Computed values

r2SCAN ΔSCF on HSE06 geometries run on SiO2 on Si3N4 (model 2), N atom (bonded to 2 Si at 1.66 to 1.68 Å with an angle of 88°; 0.0 Å from the defect's centre; 1.3 Å into the amorphous Si3N4 from the interface) at an N dangling bond (backed by two Si) (charge -1; 1.3 Å into the amorphous Si3N4 from the interface) in a stack (remark: atoms' shifts narrowly missed their lab check; one small model of the interface) finished: N 1s binding energy shift with respect to the same atom without the defect = -2.81 eV